First-principles data

non-crystalline In–Ga–Zn oxide with [In]:[Ga]:[Zn] = 3:2:1, In atom (bonded to 5 O; 3.73 Å from the defect) at an O vacancy (charge +2; the missing O was bonded to 2 In, 1 Ga and 1 Zn; nearest metals In at 2.3 Å, In at 2.3 Å, Ga at 2.3 Å, Zn at 2.4 Å and Ga at 3.6 Å) by r2SCAN meta-GGA (remark: such values missed their lab check, which had only other elements; a learned potential made the glass; includes a lasting rearrangement of the glass) -> ¹¹⁵In NQCC (C_Q) -263 MHz, asymmetry parameter of the nuclear quadrupole interaction 0.78
In2O3 in the amorphous phase, In atom (bonded to 5 O at 2.08 to 2.19 Å), defect-free quenched configuration #6 by r2SCAN meta-GGA (remark: such values missed their lab check, which had only other elements; a learned potential made the glass) -> ¹¹⁵In NQCC (C_Q) 257 MHz, asymmetry parameter of the nuclear quadrupole interaction 0.25
amorphous In-Ga-Zn oxide (In:Ga:Zn = 4:1:1), In atom (bonded to 5 O at 2.05 to 2.23 Å), defect-free, quenched sample 7 by r2SCAN meta-GGA (remark: such values missed their lab check, which had only other elements; a learned potential made the glass) -> ¹¹⁵In NQCC (C_Q) 298 MHz, asymmetry parameter of the nuclear quadrupole interaction 0.22
amorphous In-Zn-O with In:Zn = 5:1, In atom (bonded to 6 O at 2.11 to 2.31 Å), defect-free quenched configuration #5 by HSE06 on r2SCAN geometries (remark: such values missed their lab check, which had only other elements; a learned potential made the glass; the sign means little, as η is near 1) -> ¹¹⁵In NQCC (C_Q) -167 MHz
InGaZnO4 in the amorphous phase, In atom (bonded to 5 O; to 6 O without the defect; 2.47 Å from the defect) at an O vacancy holding one H (charge -1; as H on metal; the missing O was bonded to 1 In, 2 Ga and 1 Zn; nearest metals Zn at 1.9 Å, Ga at 1.9 Å, In at 2.5 Å, Ga at 2.9 Å and Ga at 3.1 Å) by LAK on r2SCAN geometries (remark: such values missed their lab check, which had only other elements; a learned potential made the glass; it may ionize in a larger cell; metals trap two of the electrons, and in HSE06 such forms are almost never as stable as charge +1; includes a lasting rearrangement of the glass) -> ¹¹⁵In NQCC (C_Q) 385 MHz
amorphous In-Zn-O with In:Zn = 1:1, In atom (bonded to 5 O at 2.06 to 2.26 Å), defect-free quenched configuration #6 by HSE06 on r2SCAN geometries (remark: such values missed their lab check, which had only other elements; a learned potential made the glass) -> ¹¹⁵In NQCC (C_Q) 352 MHz
amorphous In-Ga oxide (In:Ga = 1:1), In atom (bonded to 4 O; 2.59 Å from the defect) at interstitial H (charge -1; as a hydroxyl; nearest metals Ga at 2.3 Å, In at 2.6 Å, In at 2.7 Å, Ga at 2.7 Å and Ga at 2.7 Å) by HSE06 on r2SCAN geometries (remark: such values missed their lab check, which had only other elements; a learned potential made the glass; metals trap two of the electrons, and in HSE06 such forms are almost never as stable as charge +1; includes a lasting rearrangement of the glass) -> ¹¹⁵In NQCC (C_Q) -187 MHz
non-crystalline In–Ga–Zn oxide with [In]:[Ga]:[Zn] = 3:1:1, In atom (bonded to 6 O; to 5 O without the defect; 3.76 Å from the defect) at interstitial H (charge -1; as H on metal; nearest metals In at 1.8 Å, In at 2.2 Å, In at 2.8 Å, Ga at 3.6 Å and In at 3.6 Å) by r2SCAN meta-GGA (remark: such values missed their lab check, which had only other elements; a learned potential made the glass; the structure isn't a minimum in HSE06; usually not the lowest form at this charge; includes a lasting rearrangement of the glass) -> ¹¹⁵In NQCC (C_Q) -144 MHz, asymmetry parameter of the nuclear quadrupole interaction 0.34
amorphous In-Zn-O with In:Zn = 2:1, In atom (bonded to 6 O at 2.08 to 2.41 Å), defect-free quenched configuration #4 by r2SCAN meta-GGA (remark: such values missed their lab check, which had only other elements; a learned potential made the glass) -> ¹¹⁵In NQCC (C_Q) 235 MHz, asymmetry parameter of the nuclear quadrupole interaction 0.19
amorphous In-Ga-O with In:Ga = 2:1, In atom (bonded to 6 O; 3.77 Å from the defect) at an O vacancy (charge 0; the missing O was bonded to 2 In and 1 Ga; nearest metals Ga at 1.6 Å, In at 2.0 Å, In at 2.6 Å, In at 3.1 Å and In at 3.4 Å) by r2SCAN meta-GGA (remark: such values missed their lab check, which had only other elements; a learned potential made the glass) -> ¹¹⁵In NQCC (C_Q) 216 MHz, asymmetry parameter of the nuclear quadrupole interaction 0.78
non-crystalline In–Ga–Zn oxide with [In]:[Ga]:[Zn] = 2:3:1, In atom (bonded to 6 O at 2.08 to 2.35 Å), defect-free quenched configuration #3 by r2SCAN meta-GGA (remark: such values missed their lab check, which had only other elements; a learned potential made the glass) -> ¹¹⁵In NQCC (C_Q) 197 MHz, asymmetry parameter of the nuclear quadrupole interaction 0.53
amorphous In-Ga-O with In:Ga = 3:1, In atom (bonded to 6 O; 3.07 Å from the defect) at an O vacancy holding two H (charge +2; as one H on metal and a hydroxyl; the missing O was bonded to 3 In and 1 Ga; nearest metals In at 2.1 Å, Ga at 2.2 Å, In at 2.2 Å, In at 2.5 Å and In at 3.4 Å) by HSE06 on r2SCAN geometries (remark: such values missed their lab check, which had only other elements; a learned potential made the glass) -> ¹¹⁵In NQCC (C_Q) -200 MHz
amorphous In-Ga-O with In:Ga = 1:2, In atom (bonded to 6 O at 2.07 to 2.50 Å), defect-free quenched configuration #3 by HSE06 on r2SCAN geometries (remark: such values missed their lab check, which had only other elements; a learned potential made the glass) -> ¹¹⁵In NQCC (C_Q) -274 MHz
amorphous In-Ga-Zn oxide (In:Ga:Zn = 10:1:1), In atom (bonded to 5 O; to 6 O without the defect; 2.35 Å from the defect) at an O vacancy (charge +2; the missing O was bonded to 2 In and 2 Zn; nearest metals Zn at 2.2 Å, In at 2.3 Å, In at 2.5 Å, Zn at 2.5 Å and In at 3.4 Å) by LAK on r2SCAN geometries (remark: such values missed their lab check, which had only other elements; a learned potential made the glass) -> ¹¹⁵In NQCC (C_Q) 242 MHz
amorphous In-Ga oxide (In:Ga = 1:5), In atom (bonded to 6 O at 2.10 to 2.31 Å), defect-free, quenched sample 6 by r2SCAN meta-GGA (remark: such values missed their lab check, which had only other elements; a learned potential made the glass; the sign means little, as η is near 1) -> ¹¹⁵In NQCC (C_Q) -156 MHz, asymmetry parameter of the nuclear quadrupole interaction 0.90